Simulation summary

Calculations on PbPd₅ in R32, #155 with HSE06 yield an average DOS within approximately ±0.2 eV of the Fermi level of 0.412 states/eV per atom, a polycrystalline shear modulus in the Voigt-Reuss-Hill approximation of 38.59 GPa, a Hill-averaged Young's modulus of 106.7 GPa, a C11 of 212.5 GPa, a C12 of 140.4 GPa and a C13 of 105.3 GPa.
With LDA, we obtain for V₃Si₂ in P4/mbm, #127 a ΔH_f of -0.53 eV/atom.
Calculations on Ag2Cu2Al5In3 in Fmm2 with HISS yield an atomic volume of 19.1 A^3/atom.
Calculations on TiW₃ in P4/mmm, #123 with PBEsol yield a C13 of 206.6 GPa, a C33 of 399.7 GPa, a C44 of 79.66 GPa, a Poisson's ratio (Voigt–Reuss–Hill average) of 0.354, a longitudinal wave velocity of the polycrystalline aggregate of 4.881 km s⁻¹ and an aggregate shear-wave velocity V_S of 2.321 km s⁻¹.
Calculations on FeMg₂H₆ in Fm-3m, #225 with PBEsol yield a theoretical direct gap E_g,dir of 1.775 eV.
With HSE06, we obtain for rutile GeO₂ in P4₂/mnm, #136 (+6.75% [001]/[110] shear strain) (remark: doubtful: two programs disagree under PBEsol) a theoretical VBM–CBM gap of 3.78 eV. In the lab, unstrained GeO2 (rutile, P42/mnm) shows a band gap of 4.68 eV.
Calculations on MnNi in R-3m, #166 with SCAN+rVV10 yield an average DOS within approximately ±0.2 eV of the Fermi level of 1.053 states/eV per atom, a Fermi velocity averaged over the Fermi surface of 2.514 10⁵ m/s, a DOS spin polarization near E_F of 0.78 % and a maximum local spin moment of 3.202 μB.
Calculations on Hg₃BeTeS₃ in R3m, #160 with PET-MAD-S 1.6 (machine-learned potential) yield an atomic volume of 24.8 A^3/atom.
With r²SCAN+rVV10, we obtain for SnPbS2 in P-3m1 an average DOS within approximately ±0.4 eV of the Fermi level of 0.090 states/eV per atom.
With HSE06, we obtain for RbH2SI in Pmma a theoretical VBM–CBM gap of 4.80 eV.
With optB86b-vdW, we obtain for Ta₄Ti₂ZrHfGe₄ in Amm2, #38 an average DOS within approximately ±0.4 eV of the Fermi level of 0.573 states/eV per atom.
Calculations on AuMg₂As in Fm-3m, #225 with PBEsol (remark: without LO-TO splitting) yield a maximum zone-center phonon frequency (no LO-TO splitting) of 225 cm^-1.